Computed values

HSE06 predicts that monoclinic ordered AgInTe0.5Se1.5 (1 1 0) (C2) (top layer Se, then In, from the bulk band edges) has an ionization potential of 5.9 eV.

HSE06 gives half-Heusler ZrRhBi (1 1 1) (top layer Zr, then Rh, from the bulk band edges) an ionization potential of 3.8 eV.